At the rev-vdW-DF2 level, SiBrCH3* → CH3* + SiBr* on TiSi2(021) (C49, Si-term., a < c < b) (remark: this method missed its lab check) shows an ETS − EIS, with the adsorbed reactant as initial state of 1.26 eV.